Computed values

Within LDA, intermetallic Sc3CoIrSn (I4/mmm) (remark: doubtful: it includes the strain energy of another functional's geometry) is found to have a mixing enthalpy with respect to P4/mmm Sc3Ir2Sn and P4/mmm Sc3Co2Sn of -1.705 meV/atom. YZrPd2 (Amm2) was studied in r²SCAN, where its atomic volume equals 20.5 A^3/atom. Within TM, intermetallic Ag2CuAl (Pmmm) is found to have an atomic volume of 14.9 A^3/atom. Ba2CoZnO2Se2 (P3m1) was studied in HLE17 (remark: not the ground state), where its largest on-site spin moment equals 2.449 μ_B. Within HSE12s, BaPtGaSn2 (Fmm2) is found to have a DOS within ~0.4 eV of EF of 0.306 states/eV per atom. Within MS1, Cs3Rb3Au4I2 (C2/m) is found to have an atomic volume of 51.5 A^3/atom. CdGa4P4Se (R3m) was studied in HISS, where its calculated lowest direct bandgap equals 2.626 eV and its directional harmonic mean hole mass ⟨1/mh*⟩⁻¹ equals 0.263 m0. Within HSE06, intermetallic MgInSc2Ni (Cmcm) is found to have a DOS within ~0.4 eV of EF of 0.336 states/eV per atom and a largest normal-mode wavenumber at the simulation cell's Brillouin-zone center of 268.2 cm^-1. Within MACE-MPA-0 (machine-learned potential), intermetallic LaCuAl2Ga (I4mm) ((001)-plane biaxial strain: +3%) is found to have a strain energy per atom of 12.41 meV/atom and an avg. in-plane stress (+ = tension) of 3.262 GPa. Ca4N2ClI (R-3m) was studied in PBEsol, where its bulk modulus B equals 60 GPa. Within MS1, HfPtCuIn (F-43m) is found to have an E_f of -0.63 eV atom⁻¹. MgCd2Sb2 (P-3m1) was studied in r²SCAN, where its atomic volume equals 26.7 A^3/atom.